DFT results

| Crystal | Case | Theory | Remark | k<sub>B</sub> T² d ln k<sub>des</sub>/dT for molecular desorption at 400 °C [eV] | log10 of the molecular desorption rate constant in s⁻¹ at 250 °C | log10 of the molecular desorption rate constant in s⁻¹ at 400 °C | log10 of the molecular desorption rate constant in s⁻¹ at 550 °C |
|---|---|---|---|---|---|---|---|
| amorphous SiO<sub>2</sub> film surface with an areal OH density of 4.1/nm² | MoCl5 adsorbed on a full inhibitor layer of HCOOH (bound by HCOOH + OH* → CHO2* + H2O; 4.1 per nm²), less one molecule per cell,, 1.45 nm² cell | transition-state theory on HSE06-D3(BJ)//r2SCAN+rVV10 | not checked against measurements; one patch of a glass that a learned potential made; the slab has a lower form; with estimated vibrations | 1.00 | 8.4 | 10.6 | 11.9 |